First-principles data

[PBEsol on r2SCAN geometries] niobium (Nb) (space group Im-3m), vacancy-mediated migration of aluminum, on Nb's site, paired with a vacancy of Nb (remark: the same calculation in r2SCAN missed its lab check on differences between solutes): diffusion activation energy at the equilibrium vacancy concentration = 3.34 eV, diffusion activation energy at constant vacancy concentration = 0.48 eV